formula; case; functional; remark; result
amorphous oxide with a metal composition of In:Ga:Zn = 10:1:1; 60 In atoms, pristine, quenched model 5; DFT (r2SCAN); "such values missed their lab check, which had only other elements; a learned potential made the glass"; "average absolute nuclear quadrupole coupling constant C_Q of ¹¹⁵In across all sites 197 MHz; mean absolute ¹¹⁵In quadrupolar coupling constant C_Q over the 31 sites coordinated by 5 O atoms 211 MHz; mean absolute ¹¹⁵In quadrupolar coupling constant C_Q over the 29 sites coordinated by 6 O atoms 182 MHz"
amorphous In-Zn oxide (In:Zn = 1:1); 36 In atoms, defect-free, quenched sample 7; DFT (r2SCAN); "such values missed their lab check, which had only other elements; a learned potential made the glass"; "average absolute nuclear quadrupole coupling constant C_Q of ¹¹⁵In across all sites 200 MHz; mean absolute ¹¹⁵In quadrupolar coupling constant C_Q over the 21 sites coordinated by 5 O atoms 203 MHz; mean absolute ¹¹⁵In quadrupolar coupling constant C_Q over the 13 sites coordinated by 6 O atoms 196 MHz"
amorphous In-Zn oxide (In:Zn = 5:1); 60 In atoms, defect-free, quenched sample 6; HSE06 on r2SCAN geometries; "such values missed their lab check, which had only other elements; a learned potential made the glass"; "average absolute nuclear quadrupole coupling constant C_Q of ¹¹⁵In across all sites 220 MHz; mean absolute ¹¹⁵In quadrupolar coupling constant C_Q over the 29 sites coordinated by 5 O atoms 224 MHz; mean absolute ¹¹⁵In quadrupolar coupling constant C_Q over the 29 sites coordinated by 6 O atoms 214 MHz"
amorphous oxide with a metal composition of In:Ga:Zn = 5:1:3; defect-free; LAK on r2SCAN geometries; "such values missed their lab check, which had only other elements; a learned potential made the glass"; "¹¹⁵In ⟨abs(C_Q)⟩ (mean over 6 quenched cells) 195 MHz; mean absolute ¹¹⁵In quadrupolar coupling constant C_Q (minimum of 6 quenched samples) 176 MHz; largest site-averaged ¹¹⁵In C_Q magnitude among 6 quenched models 205 MHz; sample-to-sample 1σ of the mean ¹¹⁵In quadrupolar coupling strength C_Q, 6 quenched samples 10 MHz"